We ran HSE06 on monoclinic Ta3Ti2Si4 (space group P2_1/c) (fixed Hf2Ta3Si4 cell) and found that its calculated energy gap is 0.00 eV. We ran HSE06 on CF-type Al2CaO4 (biaxially strained by +3% in the (001) plane, cell otherwise fixed) and found that its calculated energy gap is 6.78 eV. We ran r²SCAN on tetragonal Pb2TeS (space group P4/mmm) and found that its calculated energy gap is 0.31 eV. We ran HSE06+D3 on α-CF4 (space group C2/c) (at 1 GPa) and found that its calculated energy gap is 12.08 eV. We ran mBEEF on TiNi7 (space group P-6m2) and found that its calculated energy gap is 0.00 eV. When triclinic Ga2CdZn3N2O4 (space group P1) (uniaxial strain ∥ [100]: +0.75%) is calculated with HSE06, the calculated energy gap is 2.17 eV. When Pb2ZrTiO6 (space group P4/mmm) is calculated with HSE06, the calculated energy gap is 2.89 eV. We ran HSE06 on rhombohedral Pd4Fe3 (space group R3) and found that its calculated energy gap is 0.00 eV. We ran PBEsol+DMFT on FeCo4Ni8 (space group C2/m) (at 4 GPa) and found that its calculated energy gap is 0.00 eV. When Hf3CoNi2Si3 (space group P3m1) is calculated with LAK, the calculated energy gap is 0.00 eV. When rock-salt GeC is calculated with PBEsol, the calculated energy gap is 0.00 eV. When scheelite-type BaWO4 (space group I41/a) (+2% biaxial strain in the (100) plane, other dimensions held) is calculated with PBEsol, the calculated energy gap is 4.65 eV. In experiments on unstrained NbN (δ, cubic, Fm-3m), the band gap is 0 eV (a metal, no gap). When WC-type NbN (space group P-6m2) (applied [11-20]–[1-100] shear of +3%) is calculated with PBEsol+DMFT, the calculated energy gap is 0.00 eV. When tetragonal Cu2NiFe (space group I-4m2) is calculated with PBEsol, the calculated energy gap is 0.00 eV. When trigonal Ni3Pd3Co4 (space group P3m1) (uniaxial strain ∥ [11-20]: -2%) is calculated with HISS, the calculated energy gap is 0.00 eV. We ran HSE03 on orthorhombic HgCd3SeS3 (space group Ima2) and found that its calculated energy gap is 1.21 eV. When triclinic SnZnGePAs (space group P1) (-2% (001) biaxial strain) is calculated with HSE03+SOC (remark: doubtful: the gap is so narrow that the bands may be crossed or inverted), the calculated energy gap is 0.10 eV. When Hf3B2N (space group P-3m1) (+2.4% uniaxial strain along [0001]) is calculated with r2SCAN+SOC, the calculated energy gap is 0.00 eV. We ran TPSS on hexagonal LuNaTe2 (space group P-6m2) and found that its calculated energy gap is 0.00 eV. We ran LDA (VWN) on rhombohedral InPd2AgAu (space group R3m) and found that its calculated energy gap is 0.00 eV. We ran PBEsol on monoclinic Li5Pt (space group C2/m) (fixed PtAu5 cell) and found that its calculated energy gap is 0.00 eV. When O1-NiO2 (+1.6% strain along [1-100], no Poisson relaxation) is calculated with PBEsol0, the calculated energy gap is 3.33 eV. We ran rSCAN on orthorhombic Sn4CuLiZrHf (space group Pmm2) and found that its calculated energy gap is 0.00 eV. We ran evGW0@PBEsol on orthorhombic Ag4Cl2IBr (space group Aem2) and found that its calculated energy gap is 1.99 eV.